DFT results

Calculations on Ag3F (Pmm2) with r²SCAN yield a real dielectric function ε1(633 nm) of 0.75 and an imaginary part of the relative permittivity at 633 nm of 5.6.
With r²SCAN, we obtain for CaPt2AlSn (P4/nmm) a real dielectric function ε1(633 nm) of -11 and an imaginary part of the relative permittivity at 633 nm of 11.
With r²SCAN, we obtain for La8Ga2Sb (C2/m) a real dielectric function ε1(633 nm) of -8.1 and an imaginary part of the relative permittivity at 633 nm of 24.
Calculations on Eu2Si (Pnma) with r²SCAN yield a real dielectric function ε1(633 nm) of 10 and an imaginary part of the relative permittivity at 633 nm of 15.